Computed values

According to hybrid DFT (HSE06), Ta2VC [P63/mmc] has a N(E) within ~0.2 eV of E_F of 0.728 states/eV per atom. According to r2SCAN+D3(BJ), Mo₃SnS₇Te [P3m1] has a formation enthalpy of -0.68 eV/atom. According to DFT (PBEsol), ordered GaSb₀.₅As₀.₅ [P3m1] (3/3 superlattice) has an atomic volume of 25.6 Å3/atom. At the DFT (PBEsol) level, NbPd [Pmma] shows a formation enthalpy of -0.30 eV/atom. According to DFT (r2SCAN), Sr3AlPO3 [P63/mmc] has a static dielectric constant κ of 32.2. At the DFT (r2SCAN) level, CdNiC₂O₆ [R3̄] (+2% (0001) biaxial strain) shows a magnetization M of 0.20 μB/atom. According to mBEEF, GeSiC2 [P-4m2] (+1% biaxial strain in the (001) plane) has an elastic strain energy of 2.909 meV atom⁻¹ and an average of the two in-plane principal stresses (tension taken as positive) of 4.424 GPa. At the optB86b-vdW level, Sc₂TaNbGe₂ [P4̄m2] shows a computed bandgap of 0.00 eV.